Computed values

Formula & System & Theory & Remark & Result \\
\hline
*CH$_3$CHC → *CH$_2$CHC + *H over Mo(110) & - & harmonic transition-state theory on r2SCAN+rVV10//rev-vdW-DF2 & the same calculation in rev-vdW-DF2 missed its lab check on barriers & log10 of the forward rate constant in s⁻¹ (200 °C) 10.5; log10 of the forward rate constant in s⁻¹ (300 °C) 10.9; log10 of the forward rate constant in s⁻¹ (400 °C) 11.2; log10 of the backward rate constant in s⁻¹ (300 °C, per site at unit coverages) 5.2 \\
reaction Ru(tmm)(CO)3* → Ru(CO)3* + tmm* on Ru(0001) precovered with 5.0 O per nm² & 1.59 nm² cell, tmm: trimethylenemethane & harmonic transition-state theory on optB88-vdW//rev-vdW-DF2 & the same calculation in rev-vdW-DF2 missed its lab check on clean surfaces' barriers; DFT didn't follow the whole path; may be too fast, as any rise to the separated fragments isn't counted & log10 of the forward rate constant in s⁻¹ (200 °C) 6.0; log10 of the forward rate constant in s⁻¹ (300 °C) 7.2; log10 of the forward rate constant in s⁻¹ (400 °C) 8.0; log10 of the reaction probability per collision from the gas (300 °C, if the layer doesn't block it) 0.0 \\